First-principles data

| formula | space group | system | method | remark | result |
|---|---|---|---|---|---|
| CaSnSeO6 | P312 | - | SevenNet-l3i5 (machine-learned potential) | - | Hill shear modulus 45.01 GPa; Young's modulus (Voigt–Reuss–Hill average) 117.2 GPa; single-crystal elastic constant C11 220.1 GPa; single-crystal elastic constant C12 108.7 GPa; single-crystal elastic constant C13 52.24 GPa; single-crystal elastic constant C33 107.6 GPa |
| MoCoGe | Pnma | on the lattice of NbCoGe | OFR2 | - | DOS within ~0.4 eV of E<sub>F</sub> 0.886 states/eV per atom |
| trigonal CsZnCoH6 | P312 | - | hybrid DFT (HSE06) | - | calculated VBM–CBM gap 3.09 eV |
| Sc<sub>2</sub>SbS | #166 | - | hybrid DFT (HSE06) | - | single-crystal elastic constant C13 63.13 GPa; single-crystal elastic constant C33 149.1 GPa; single-crystal elastic constant C44 71.39 GPa; Poisson's ratio (Hill) 0.237; polycrystalline longitudinal sound velocity 5.744 km/s; shear sound speed (polycrystalline) 3.373 km/s |
| HfTi<sub>2</sub>Ga<sub>4</sub> | #71 | at 16 GPa | r²SCAN+SOC | - | mean atomic volume 14.8 A^3/atom |
| Sn<sub>6</sub>S<sub>5</sub> | #12 | -0.8% uniaxial strain along [001] | DFT (PBEsol) | - | mean atomic volume 23.5 A^3/atom |
| Cr<sub>3</sub>Al<sub>4</sub>In<sub>4</sub> | #8 | - | BEEF-vdW | not the ground state; doubtful: it includes the strain energy of another functional's geometry | E<sub>form</sub> 0.25 eV atom⁻¹ |
| PbIn<sub>2</sub>SnO<sub>6</sub> | #148 | at 3 GPa | TM | doubtful | hole conductivity effective mass (directional harmonic mean) 1.543 m₀ |
| ScCuF<sub>6</sub> | #166 | - | DFT (r2SCAN) | - | electron band mass 1.01 m₀ |
| ordered Hf<sub>0.5</sub>Zr<sub>1.5</sub>ZnAl<sub>3</sub> | #160 | - | DFT (PBEsol) | - | E<sub>form</sub> -0.51 eV atom⁻¹ |
| ordered GeSe<sub>0.75</sub>Te<sub>0.25</sub> | #6 | +0.8% uniaxial strain along [010] | DD-r²SCANH | - | calculated VBM–CBM gap 0.99 eV |
| Ba5Se4Te | I4/m | - | sX-LDA | - | calculated minimum direct band gap 2.338 eV |